First-principles data

Hf6Mo3TlIn2 (space group #65) / HSE06 / energy of formation: -0.23 eV per atom
Nb3MoS8 (space group #160) / HSE06+D3(BJ) / energy of formation: -1.21 eV per atom
BaMgCu2 (space group #166) / HSE06 / energy of formation: -0.08 eV per atom
Rb3NaCuI5 (space group Imm2) / MACE-MPA-0 (machine-learned potential) / energy of formation: -1.25 eV per atom